RPBE//rev-vdW-DF2 predicts that the reaction NbF5* → NbF4* + F* on Si-terminated NbSi2(10-12) precovered with 3.3 N(CH3)2 per nm² (supercell area of 1.53 nm²) (remark: the surface itself rearranges; an adsorbed state may be short-lived; the search may have missed a lower arrangement of the layer; the reactant is unbound in this method, so this means little; the top lies below the separated reactants or products) has an activation barrier from the adsorbed reactant of -0.02 eV.
r²SCAN gives a Zn atom (bonded to 3 O; to 4 O without the defect; 1.91 Å from the defect) at an O vacancy with one H 4.6 Å away (charge +1; as H on metal; the missing O was bonded to 1 In and 3 Zn; the metals nearest to the vacant site are Zn at 1.9 Å, Zn at 2.3 Å, In at 2.6 Å, Zn at 2.9 Å and Ga at 3.2 Å) in amorphous InGaZnO4 quenched at 270 K/ps (remark: such values missed their lab check; a learned potential made the glass; includes a lasting rearrangement of the glass) a quadrupole coupling C_Q of ⁶⁷Zn of 50.4 MHz and a field-gradient asymmetry η of 0.34.
r2SCAN+rVV10 predicts that t-phase HfO2 (space group P42/nmc) with 6.25 cation% Y and 3.12 cation% Mo (fully relaxed, single Hf29Y2MoO64 SQS) has an effective coordination number of Y of 7.8, a mean bond length of Y of 2.308 Å, an effective coordination number of Hf of 6.6, a mean bond length of Hf of 2.137 Å, an effective coordination number of Mo of 4.1 and a mean bond length of Mo of 1.808 Å.
r²SCAN gives C on O's site next to Si on Hf's site in HfZrO4 (Pc) (polar orthorhombic phase, Hf and Zr in alternate (001) planes, charge -2, at a 4-fold site of O, C1 symmetry, local vibrational mode: the 2nd highest of 3) (remark: its lab check passed, but had no case like this; the structure may be metastable in r2SCAN) an isotope shift of the harmonic wavenumber (³⁰Si in place of ²⁸Si at the defect's Si) of -4.9 cm-1.
rev-vdW-DF2 predicts that CHOH* dissociation into CH* and OH* on Ir(111) with 5.8 preadsorbed CH3C per nm² (supercell area of 1.03 nm²) (remark: not checked against measurements) has a reaction energy (each species adsorbed separately) of -0.20 eV.
r2SCAN on HSE06 geometries predicts that Mn on Ga's site next to a vacancy of Ga in wurtzite GaN (P63mc) (charge +2, spin 5/2, about Cs symmetry, nucleus: Ga with 4 N at 1.93 to 1.94 Å, 5.57 Å from the atom with the most spin, mean of 2 alike) (remark: a state with opposed spins is lower; the ground state is unsure; the isotropic part lacks core polarization; in a test radical the isotropic part was over 25% off the all-electron value) has an isotropic ⁶⁹Ga hyperfine coupling a of -22.2 MHz and an axial ⁶⁹Ga hyperfine coupling b (A∥ = a + 2b) of -0.21 MHz.
HSE predicts that a Cd atom occupying an As lattice site in monoclinic As2Te3 (4i Wyckoff site, 6 Te neighbours, mean distance 2.87 Å) (remark: spin-orbit coupling matters here, and is left out; a charge may not be stable; this method missed its lab check) has a transition level above valence band (+1/-1) of 0.04 eV and a transition level below conduction band (+1/-1) of 0.69 eV.
r2SCAN ΔSCF on r2SCAN+rVV10 geometries gives a C atom (bonded to 2 H, C and P) of intact adsorbed BuPO3H2 on bare Cu(111) (coverage 0.67 per nm²) (remark: its lab check passed, but had no case like this) a core-level C 1s binding energy (from the Fermi level, calibrated to one measured line) of 285.12 eV.
r²SCAN gives a free-standing 2.85 nm thick (001) film of TaP (I41md) (20 atomic layers, unlike faces with the top one Ta-terminated) (remark: magnetic here, unlike the bulk, perhaps spuriously) a relaxed interlayer spacing (layers 1 and 2 from the top) of 0.765 Å, a relaxed interlayer spacing (layers 2 and 3 from the top) of 1.935 Å and a relaxed interlayer spacing (layers 3 and 4 from the top) of 0.956 Å.
r²SCAN predicts that an In atom (neighbours O at 2.07, 2.08, 2.08, 2.23 and 2.38 Å; nearest metal In at 2.97 Å; 6.09 Å from the defect) at an O vacancy holding one H (charge 0; as H on metal; the missing O was bonded to 2 In and 1 Zn; nearest metals Zn at 1.8 Å, In at 1.8 Å, In at 3.3 Å, Ga at 3.5 Å and In at 3.5 Å) in amorphous multicomponent oxide with In, Ga and Zn cations in a mole ratio of 4:2:3 (remark: a learned potential made the glass; it may ionize in a larger cell; this form is never the stable one in HSE06) has a net s spin on the atom (in its PAW sphere) of 0.003 electrons, a net p spin on the atom (in its PAW sphere) of -0.001 electrons and a net d spin on the atom (in its PAW sphere) of 0.001 electrons.
HSE predicts that N replacing O near the interface of an amorphous Al2O3 layer on amorphous InGaZn4O7 (at a depth of 2.2 Å in amorphous InGaZn4O7 from interface 1, 4-fold coordinated by Zn) (remark: one site in one model; a metastable level; includes a wider rearrangement of the stack; not converged with the cell's size; this method missed its lab check; includes rebonding) has a vertical level above valence band of amorphous InGaZn4O7 (charge +2 to +3) of -0.18 eV, a relaxation energy after the vertical transition (charge +2 to +3) of 1.40 eV and a mass-weighted displacement ΔQ between the charge states (+3/+2) of 23.8 amu^½ Å.
HSE gives F/2H-MoS2 (adatom on a free-standing monolayer, εxx = εyy = +2%) a highest stable charge of 1 e and a lowest stable charge of -1 e.
rev-vdW-DF2 gives the reaction Ru(Me-amd)2(CO)2* → Ru(CH3NC(CH3)NCH2)(Me-amd)(CO)2* + H* on Ru(0001) precovered with 5.7 NH per nm² (1.59 nm² cell, Me-amd: N,N'-dimethylacetamidinate) a C-H distance in the transition state (breaking bond) of 1.49 Å, a magnitude of the transition state's imaginary frequency (rigid slab) of 881 cm-1, a net Bader charge on the adsorbate in the transition state of -1.20 e and a zero-point correction to the forward barrier of -0.14 eV.
r2SCAN+rVV10 predicts that CF2 adsorbed on graphite(0001) (adsorbed without dissociation, 0.77/nm²) has a shortest nonbonded distance from adsorbate C to surface C of 2.96 Å and a largest change in C-F bond length on adsorption of 0.004 Å.
rev-vdW-DF2 gives vtms adsorbed on Al/Cu-terminated θ-CuAl2(101) (vtms: vinyltrimethylsilane, SiC5H12) a shortest bond from adsorbate C to surface Al of 2.04 Å, a C-C bond length within the adsorbate of 1.54 Å and a longest C-Si bond length within the adsorbate of 1.91 Å.
r2SCAN molecular dynamics predicts that the recoil ejection of Ge from the surface of H-covered Ge(111) with one H adsorbed on each first-layer Ge atom (single MD trajectory, 11.12 eV outward normal recoil of Ge (4 Ge-Ge surface bonds, depth 2.34 Å below the top atom), cell area 1.25 nm², 0 K) has a rise of the Ge (at 80.44 fs) of 3.55 Å, a rise of the Ge (at 98.04 fs) of 4.05 Å, a rise of the Ge (at 117.84 fs) of 4.50 Å, a rise of the Ge (at 144.24 fs) of 5.01 Å and a rise of the Ge (at 177.24 fs) of 5.53 Å.
r²SCAN predicts that the Cu–Sn complex (Cu_i–Sn_Hf) in monoclinic HfO2 (q = +1) (remark: such values missed their lab check) has an initial-state O 1s binding-energy shift from the perfect crystal (one atom 3.1 Å from the defect's centre, the lower in value of 2 sorts there) of 0.34 eV, an initial-state O 1s binding-energy shift from the perfect crystal (one atom 3.1 Å from the defect's centre, the higher in value of 2 sorts there) of 0.43 eV and an initial-state O 1s binding-energy shift from the perfect crystal (one atom 3.4 Å from the defect's centre) of 0.28 eV.
r2SCAN+rVV10 gives O-deficient antipolar orthorhombic (Pbca) ZrO2 with 3.12% of the O sites vacant, uncompensated (epitaxially constrained to the polar phase's -2% biaxially strained (111) plane, in its own most stable orientation, Zr32O62 cell) (remark: not checked against measurements) an energy relative to the polar Pca21 film of -24.0 meV per formula unit.
optB88-vdW//rev-vdW-DF2 gives Co(iPr-dad)2 adsorbed on Si-terminated CoSi2(111) precovered with 5.4 Cl per nm² (1.49 nm² cell, iPr-dad: 1,4-diisopropyl-1,4-diazabutadiene) (remark: the same calculation in rev-vdW-DF2 missed its lab check on clean surfaces) an adsorption energy (negative if bound) of -2.67 eV and a change in adsorption energy from the clean surface (positive if weaker) of -0.97 eV.
r²SCAN gives an In atom (bonded to 6 O; 2.71 Å from the defect) at an O vacancy holding two H (charge +2; as one H on metal and a hydroxyl; the missing O was bonded to 4 In; nearest metals In at 2.1 Å, In at 2.5 Å, In at 2.6 Å, In at 3.1 Å and In at 3.7 Å) in amorphous multicomponent oxide with In, Ga and Zn cations in a mole ratio of 3:1:1 (remark: such values missed their lab check, which had only other elements; a learned potential made the glass; the sign means little, as η is near 1) a quadrupole coupling C_Q of ¹¹⁵In of 216 MHz and a field-gradient asymmetry η of 0.95.
r²SCAN predicts that V at the [1-10] Σ11 (332) symmetric tilt grain boundary in bcc Mo (solute on the most highly compressed Mo site, 0.93 nm² of boundary per solute atom) (remark: this method missed its lab check) has a segregation energy from a substitutional site in bulk Mo (negative if bound) of 0.07 eV.
GGA-PBEsol gives C diffusion along the Σ3 (111)[1-10] symmetric tilt grain boundary in bcc Ta (remark: the same calculation in r2SCAN missed its lab check) a segregation energy from its most stable site in bulk Ta (negative if bound) of -0.85 eV.
HSE gives a near-interfacial N atom occupying one C site in a stack of SiO2 on the polar planes of 4H-SiC (Si-coordinated site (CN = 4) in 4H-SiC, d = 3.9 Å from interface 1, (0001) Si face in contact with SiO2) (remark: one site in one model; a metastable level; a charge may be bound only by the small cell; this method missed its lab check; includes rebonding) a vertical level above valence band of 4H-SiC (charge -1 to 0) of 2.38 eV, a relaxation energy after the vertical transition (charge -1 to 0) of 0.70 eV and a mass-weighted displacement ΔQ between the charge states (0/-1) of 4.6 amu^½ Å.
r2SCAN-D4/SMD//B3LYP-D4 with 12 explicit outer waters gives the aqueous-phase conversion of [TaO(C6H4O2)(OH)2(H2O)]⁻ to [TaO(C6H4O2)(OH)3]²⁻ with release of H⁺ (ligand, in any protonation state: catecholate) (remark: the same calculation in ωB97M-V/SMD missed its lab check; the method's mean absolute error on like measurements is 2.6 log units) a pKa at 25 °C of 6.0.